Computed values

| Crystal | Case | Theory | Remark | Indium-115 quadrupolar coupling C_Q [MHz] |
|---|---|---|---|---|
| low-density a-InGaZnO$_4$ (ρ = 4.75 g/cm³) | In atom (bonded to 5 O and 1 H; to 5 O without the defect; 2.03 Å from the defect) at interstitial H (charge -1; as H on metal; nearest metals Ga at 1.7 Å, In at 2.0 Å, In at 2.4 Å, In at 3.2 Å and Ga at 3.4 Å) | HSE06 on r2SCAN geometries | such values missed their lab check, which had only other elements; a learned potential made the glass; usually not the lowest form at this charge; the sign means little, as η is near 1 | -154 |